1. ordered Ta5Mo0.5W0.5 in C2/m, biaxially strained by +1.5% in the (001) plane: r²SCAN distance from molybdenum to the furthest atom in its first coordination sphere 2.898 angstrom, out-of-plane strain normal to (001) -1.766 %
2. Mo2TiSi3 in Amm2, under uniaxial strain of -0.75% in the [010] direction: r²SCAN distance from molybdenum to the furthest atom in its first coordination sphere 3.215 angstrom, mean transverse strain ε_trans 0.166 %
3. MoSTe in Cm, under uniaxial strain of -3% in the [010] direction: r²SCAN+D3(BJ) distance from molybdenum to the furthest atom in its first coordination sphere 2.736 angstrom, mean transverse strain ε_trans 0.628 %
4. MoCo2 in Cmcm, under 15 GPa: r²SCAN distance from molybdenum to the furthest atom in its first coordination sphere 2.554 angstrom, volume change -4.699 %
5. AuCd-type MoPt, under uniaxial strain of +0.5% in the [001] direction: r²SCAN distance from molybdenum to the furthest atom in its first coordination sphere 2.843 angstrom, mean transverse strain ε_trans -0.119 %
6. ZrMo2O8 in C2/m: r²SCAN+D3(BJ) distance from molybdenum to the furthest atom in its first coordination sphere 1.792 angstrom
7. WMo2STe3Se2 in Cm, +3% biaxial strain in the (001) plane: r²SCAN+rVV10 distance from molybdenum to the furthest atom in its first coordination sphere 2.741 angstrom, out-of-plane strain normal to (001) -2.147 %